First-principles data

Cd3Ti5 (space group Cmmm, No. 65) by r²SCAN → bulk elastic modulus 105 GPa